Computed values

With r²SCAN, we obtain for RbPtO₆I (P312, no. 149) a volume of 17 Å³ per atom.

With PET-OMAD-S (machine-learned potential), we obtain for TiTaNb₂ (Fm-3m, no. 225) a volume of 17 Å³ per atom.

With PET-OMAD-S (machine-learned potential), we obtain for Mg2SSe (R-3m) (at 10 GPa) a volume of 17 Å³ per atom.

With PBEsol, we obtain for Fr2LuAgBr6 (Fm-3m) a volume of 34 Å³ per atom.

Calculations on Ga₇AlS₈ (P3m1, no. 156) (under uniaxial strain of +1% in the [11-20] direction) with r2SCAN+D3(BJ) yield a volume of 22 Å³ per atom.

With HISS+SOC, we obtain for In₂GeS (I-42d, no. 122) a volume of 27 Å³ per atom.

With SOGGA, we obtain for GaAl2P3 (I-4m2) a volume of 20 Å³ per atom.

With SCAN+rVV10, we obtain for TaTiWMo (P4mm, no. 99) a volume of 16 Å³ per atom.